[SCAN+rVV10] B8N3P4As (space group Pmm2), germanium-for-boron substitution (site 1 of 6), site fraction 1/32: calculated gap between filled and empty levels = 0.029 eV
[r2SCANh] InTiHf2N (space group P4/mmm), neutral indium antisite on the titanium site, 30-atom supercell: calculated gap between filled and empty levels = 0.000 eV
[r²SCAN] Ga5In2Sb7 (space group Cm), arsenic-for-antimony substitution (site 3 of 7), site fraction 1/21: calculated gap between filled and empty levels = 0.029 eV
[vdW-DF] GaInAsSb (space group P2221), neutral oxygen in an interstitial position, 32-atom supercell: calculated gap between filled and empty levels = 0.047 eV
[HSE] gunningite (H2ZnSO5), neutral sulfur vacancy defect, 36-atom supercell: calculated gap between filled and empty levels = 2.922 eV, net spin moment of the cell = 6 μB, largest spin moment on one atom = 1.328 μB
[r2SCAN+rVV10] SnPb4S4Se (space group C2), indium-for-tin substitution, site fraction 1/5: calculated gap between filled and empty levels = 0.000 eV
[HSE] Zn2CuSr2Sb3 (space group P63/mmc), neutral copper antisite on the zinc site, 48-atom supercell: calculated gap between filled and empty levels = 0.000 eV
[r²SCAN] AlIn7P2As6 (space group Pmm2), nitrogen-for-phosphorus substitution (next to 4 In), site fraction 1/4: calculated gap between filled and empty levels = 0.043 eV